First-principles data

crystal	space group	system	theory	remark	result
gamma-nickel	-	Sc at a substitutional site (Sc_{Ni}), site fraction 1/27	DFT-r2SCAN	doubtful	net spin moment of the cell 17.45 μB
orthorhombic germanium disulfide	#43	Fe-for-Ge substitution (Fe_{Ge}) (site 1 of 2), site fraction 1/12	DFT-PBEsol	doubtful: it relaxed to a cell whose proportions differ from the given one's by over 8%	net spin moment of the cell 4 μB; largest spin moment on one atom 2.733 μB
Hf3Zr2S9Se	P3m1	Cl substituting for S (site 7 of 9), 1 in 27	rVV10	doubtful	net spin moment of the cell 0.491 μB; largest spin moment on one atom 0.070 μB
monoclinic CdZnO2	#8	Cu-for-Cd substitution (Cu_{Cd}) (site 2 of 2), 25% Cu doping	DFT-r2SCAN	-	net spin moment of the cell 1 μB; largest spin moment on one atom 0.644 μB
W4MoS6Te4	-	Br-for-S substitution (Br_{S}) (site 2 of 6) in a sheet, site fraction 1/18	DFT-r2SCAN	doubtful: the run may have ended in a false, metastable or unconverged electronic or spin state	net spin moment of the cell 0.000 μB; largest spin moment on one atom 0.000 μB
orthorhombic MgAg2InF7	#74	Hg-for-In substitution (Hg_{In}), site fraction 1/4	BEEF-vdW	-	net spin moment of the cell 0.999 μB; largest spin moment on one atom 0.322 μB
Sr3SiO	Imma	Sb substituting for Si, 1 in 8	r2SCAN+D3(BJ)-ATM	doubtful	net spin moment of the cell 0.214 μB; largest spin moment on one atom 0.005 μB
orthorhombic Sr4TiCoO8	#65	neutral O self-interstitial (O_{i}), 28-site supercell	ωB97X	doubtful	net spin moment of the cell 2 μB
Sc2CdSnO6	R3	neutral Cd vacancy, 40-atom cell	DFT-r2SCAN	-	net spin moment of the cell 2 μB; largest spin moment on one atom 0.386 μB
trigonal FeCoAl	#156	neutral Fe vacancy defect (Vac_{Fe}) (8-fold site), 36-site supercell	DFT-PBEsol	doubtful	net spin moment of the cell 26.15 μB
β-lutetium pyrosilicate	-	Ag-for-Lu substitution (Ag_{Lu}), site fraction 1/6	DFT-r2SCAN	-	net spin moment of the cell 2 μB; largest spin moment on one atom 0.795 μB
CsReF6	R-3	Br substituting for F, 1 in 18	DFT-r2SCAN	-	net spin moment of the cell 6 μB; largest spin moment on one atom 1.658 μB
trigonal Hf2Zr2S5Se3	#156	neutral interstitial Li atom (Li_{i}), 36-site supercell	r2SCAN+D3(BJ)-ATM	doubtful	net spin moment of the cell 0.250 μB; largest spin moment on one atom 0.026 μB
monoclinic InAl3N4	#4	C-for-N substitution (C_{N}) (site 1 of 4), site fraction 1/16	r2SCAN+D3(BJ)	-	net spin moment of the cell 1 μB; largest spin moment on one atom 0.448 μB
NaTl3Cu4Te2O12	C2/m	Sb substituting for Cu, 1 in 8	AK13	not the ground state; doubtful	net spin moment of the cell 4.006 μB; largest spin moment on one atom 0.603 μB
orthorhombic zinc silicon nitride	-	Ru-for-Zn substitution (Ru_{Zn}), 25% Ru doping	DFT-PBEsol	doubtful: the moment doesn't fit the electron count, so bands are partly filled on this k-mesh	net spin moment of the cell 1.745 μB; largest spin moment on one atom 0.986 μB
monoclinic Sr2ScTaO6	#12	Mo-for-Ta substitution (Mo_{Ta}), site fraction 1/4	DFT-PBEsol	-	net spin moment of the cell 1 μB; largest spin moment on one atom 0.510 μB
hexagonal MoVS2Se2	#187	Sb-for-Mo substitution (Sb_{Mo}), site fraction 1/4	DFT (LDA)	doubtful	net spin moment of the cell 2.032 μB
monoclinic YCuS2	#14	neutral interstitial H atom (H_{i}), 32-site supercell	DFT-r2SCAN	-	net spin moment of the cell 1 μB; largest spin moment on one atom 0.185 μB
In3GaAl4P8	Pm	neutral P vacancy (site 2 of 8), 32-atom cell	DFT-PBEsol	doubtful	net spin moment of the cell 0.080 μB; largest spin moment on one atom 0.009 μB
rhombohedral Co2Ag3Cu3	#166	Ni-for-Cu substitution (Ni_{Cu}) (next to 6 Co and 6 Cu), 16.7% Ni doping	DFT-r2SCAN	doubtful: differences from other cells or methods may come from unequal k-meshes, smearings or other settings	net spin moment of the cell 8.422 μB
PbTi2SnO6	Amm2	neutral H interstitial, 30-atom cell	DFT-r2SCAN	doubtful	net spin moment of the cell 0.013 μB; largest spin moment on one atom 0.073 μB
NaAlP2S6	Fdd2	neutral Na interstitial, 40-atom cell	TM	doubtful	net spin moment of the cell 0.498 μB; largest spin moment on one atom 0.031 μB
rhombohedral Y2MnSnO6	#146	Bi-for-Y substitution (Bi_{Y}) (site 2 of 2), site fraction 1/8	SOGGA	-	net spin moment of the cell 20 μB; largest spin moment on one atom 4.402 μB